Calculated properties

According to r2SCAN+rVV10, monoclinic S2 Se1 Sr6 Te3 (C2/m, #12) (at 600 K) has a lattice thermal conductivity of 2.2 W/(m K), an isotopically pure lattice thermal conductivity of 2.2 W/(m K), a lattice thermal conductivity in 100 nm grains of 1.6 W/(m K), a lattice thermal diffusivity of 1.7 mm²/s, an isochoric heat capacity of 1.27 MJ/(m³ K) and a heat capacity weighted anharmonic linewidth percent of frequency of 3.1.

According to r²SCAN, triclinic Ba1 O14 P4 Rh2 (P-1, #2) has an energy above hull of 0.0 meV/atom, a cohesive energy of 5.33 eV/atom and a density of 4.13 g/cm³.